Computed values

CoIrAl₂O₈ [Immm] | DFT (PBEsol) (remark: doubtful) | bulk modulus K 230 GPa
CrCo₅ [Amm2] | DFT (PBEsol) (remark: doubtful) | bulk modulus K 245 GPa
Ga2Se5 [C2/m] | r²SCAN+D3(BJ) | bulk modulus K 23 GPa
TaAu₄ [I4/mmm] | PET-OMAD-S (machine-learned potential) | bulk modulus K 171 GPa
Al₂Ga₄NP₃As₂ [Pm] | PET-MAD-S 1.6 (machine-learned potential) | bulk modulus K 83 GPa
Nb₇Mo [I4/mmm] | DFT (PBEsol) | bulk modulus K 192 GPa
TaNbNi₂Al₄ [Cm] | DFT (PBEsol) | bulk modulus K 152 GPa
HfZr₄N [P-1] | PET-OMAD-S (machine-learned potential) | bulk modulus K 112 GPa